orthorhombic ordered Mn2IrRh2PtAl1.5Ga0.5 (#42) by SevenNet-0 (machine-learned potential) => volume per atom 14.1 Å^3/atom
monoclinic Mn2Pd3Ag5Au (#8) by DFT-PBEsol => Au–neighbour distance averaged over the 12 closest atoms 2.809 Å, Ag–neighbour distance averaged over the 12 closest atoms 2.806 Å
monoclinic MgZrGe2O7 (#5) by hybrid DFT (HSE06) => calculated largest spacing between adjacent energy levels near the Fermi level 6.053 eV, calculated energy gap between occupied and unoccupied states 6.053 eV
tetragonal Ti2WB2 (#127) by r2SCAN+D3(BJ)-ATM => heat of formation -0.71 eV per atom